Compound & System & Theory & Computed min. direct gap [eV] \\
\hline
kotoite (Mg$_{3}$B$_{2}$O$_{6}$) & ε$_{biax}$ = +1.5% in the (010) plane & HSE06@PBE & 7.486 \\
lead(II) sulfide & ultrathin sheet & PW91 & 1.738 \\